rhombohedral perovskite lanthanum aluminum oxide, $\mathrm{Ge_{i}}$, most stable configuration on the diffusion path | DFT-PBEsol (remark: rough, as the host's stress is far from linear; a rival form or path lies close; not checked against measurements) | lowest eigenvalue of the elastic dipole tensor in charge state +4, with the Fermi level at the VBM (positive for lattice expansion) 19.1 eV | middle principal elastic dipole moment at charge +4, Fermi level at VBM (sign convention: positive expands the crystal) 22.3 eV | elastic dipole tensor, max. principal value (q = +4, E$_{F}$ at VBM, > 0 for expansion) 41.3 eV